Computed values

kesterite SnZnCu2Se4, tin-site hafnium, substituted fraction x = 1/4 by PBE0 -> computed largest gap near EF 1.714 eV, computed occupied-unoccupied gap 1.714 eV; vs expt.: undoped SnZnCu2Se4 (I-4): band gap = 1.0 eV (direct)
AlSnS2 (R-3m) by MACE-MPA-0 (machine-learned potential) -> mean atomic volume 21.4 Å³ per atom
NbTi3Ge5Si3 (P2), germanium-site bismuth (next to 4 Ge, 1 Nb, 5 Si and 4 Ti), substituted fraction x = 1/15 by optB86b-vdW -> mean density of states in a window of roughly ±0.4 eV centred on EF 0.345 states/eV per atom
LaIrZn (Imma) by HSE -> mean atomic volume 19.3 Å³ per atom
Mg2SrAs2 (P-3m1) by PET-OMAD-S (machine-learned potential) -> ΔEf -0.96 eV per atom
(1 0 0) Y4SiAs2Se surface (I-4m2), t_film = 14.3 Å by DFT-LDA (remark: doubtful: it includes the strain energy of another functional's geometry) -> E_surf 0.87 J/m^2
CoIr2Ru, slab cut parallel to the (100) plane, ~8 Å slab cut parallel to the {110} planes of the tetragonal parent structure by HSE -> total magnetic moment per atom 1.02 μB per atom
(1 0 0) In4SbSe3 surface (I4/mmm), t_film = 5.9 Å by r²SCAN -> ⟨dNN⟩ 2.828 Å, slab thickness between the outermost nuclei 4.149 Å, shortest nearest-neighbor distance 2.792 Å
Pd8AuSn2 (Immm) by r²SCAN -> computed Eg 0.00 eV
In6Ag4Au5 (Cm), silver-site zinc (site 3 of 4), substituted fraction x = 1/12 by GGA-PBEsol -> mean density of states in a window of roughly ±0.4 eV centred on EF 0.353 states/eV per atom
(1 0 0) SnInMg2Sr surface (I4mm), t_film = 4.7 Å by AM05 (remark: doubtful: it includes the strain energy of another functional's geometry) -> E_surf 0.81 J/m^2
PtSn2S6 (C2/m), 2D sheet, 1-layer by r2SCAN+D3(BJ)+SOC -> IP 6.63 eV